Simulation summary

DFT-LDA run on CaNaSb (F-43m) finished: calculated minimum vertical band gap = 1.858 eV
DFT-LDA run on C8H14O6Se2 (P-1) (remark: doubtful) finished: hole effective mass (harmonic mean over directions) = 3.778 m₀
OFR2 run on Bi2GaIn (Amm2) finished: electronic DOS in a window of about ±0.4 eV centered on the Fermi energy = 0.128 states/eV per atom
DFT (r2SCAN) run on Mn2SiGe (P21) finished: electronic DOS in a window of about ±0.2 eV centered on the Fermi energy = 0.363 states/eV per atom, spin polarisation in the vicinity of the Fermi level = -28.12 %, arithmetic mean of the Voigt and Reuss shear moduli = 91.32 GPa, Hill-averaged Young's modulus = 224.7 GPa, largest single-site spin moment (m_max) = 2.447 μ_B, ν_VRH = 0.230
DFT-LDA run on infinite-layer CuSrO2 finished: electronic DOS in a window of about ±0.2 eV centered on the Fermi energy = 0.181 states/eV per atom, average band velocity magnitude at EF = 6.665 10⁵ m/s
PET-OMat-S (machine-learned potential) run on Co2CrGe (P4/mmm), (110)-plane biaxial strain: -0.8% finished: V/N = 12 Å³ per atom
DFT (PBEsol) run on L12 Fe3Al (Pm-3m) finished: elastic modulus C12 = 173.6 GPa, elastic modulus C44 = 139.7 GPa, largest single-site spin moment (m_max) = 2.271 μ_B, ν_VRH = 0.361 [observed: Fe3Al (bcc, CsCl superlattice): ordered moment 1.46 μB (for Fe, Fe I site)]
DFT (r2SCAN) run on SnIn3Ag8 (R3m), +2% uniaxial strain parallel to [0001] finished: average strain perpendicular to the loading direction = -0.596 %
DFT-LDA run on SnAlSc6 (P4/mmm), applied [001]–[100] shear of +3% finished: electronic DOS in a window of about ±0.2 eV centered on the Fermi energy = 1.694 states/eV per atom
GW (G₀W₀@HSE06) run on GaAgP2Se6 (P-31c) finished: calculated minimum vertical band gap = 1.885 eV [observed: GaAgP2Se6 (α, orthorhombic, Pbca): band gap 2.6 eV]
hybrid DFT (HSE06) run on CuSO4 (C2/c) finished: optical absorption threshold at 10 per micron = 4.642 eV, reflectivity at 589 nm = 7.489 %, optical constant n at 589 nm = 1.754, extinction coefficient κ (λ = 589 nm) = 0.000, optical constant n at 193 nm = 1.342, extinction coefficient κ (λ = 193 nm) = 0.414 [observed: CuSO4 (hydrocyanite, orthorhombic): refractive index 1.733 (at 589 nm, single value listed)]
DFT (PBEsol) run on Cr4IrCoSi2 (P-4m2) (remark: doubtful) finished: elastic modulus C13 = 190.9 GPa, elastic modulus C33 = 327.6 GPa, elastic modulus C44 = 74.07 GPa, largest single-site spin moment (m_max) = 1.496 μ_B, ν_VRH = 0.354, longitudinal acoustic velocity (polycrystalline average) = 6.045 km s⁻¹